DFT results

rhombohedral InBPSb (space group R3m) by r2SCAN → N(E) within ~0.2 eV of E_F 0.299 states/eV per atom, average electron speed at the Fermi level 8.843 10⁵ m/s